First-principles data

The defect pair of aluminum and off-center fluorine, each replacing one iridium atom, in iridium (Ir) (#225) (108-site supercell, 1.81 Å apart, on lattice sites 2.72 Å apart, sharing no host neighbours, F beside 2 Ir) was studied in r2SCAN, where its change in total relaxation volume on association of the two defects equals 1.6 Å³, its max. displacement of a matrix atom equals 0.14 Å, its q_Bader(Al) equals 2.29 e, its shortest Al-Ir interatomic distance equals 2.59 Å, its displacement of Al from the ideal lattice site equals 0.17 Å and its q_Bader(F) equals -0.79 e. Within r²SCAN+rVV10, HfO2:(Si,Sn) in the polar Pca2₁ phase, on 3.12% and 3.12% of cation sites respectively (stress-free, one quasi-random Hf30SiSnO64 cell, lowest unconstrained path found for polarization reversal in 32 formula units) is found to have a transition-state cell volume normalised by the number of cation sites of 33.19 Å³ and a computed band-gap energy (at the transition state) of 4.55 eV.